AuZn5Ga4 (R-3m)
functional: r2SCAN
average volume per atom: 16.1 Å^3/atom

CTe2 (Pbcn), +2.4% biaxial strain in the (001) plane
functional: HSE06+D3
average volume per atom: 39.9 Å^3/atom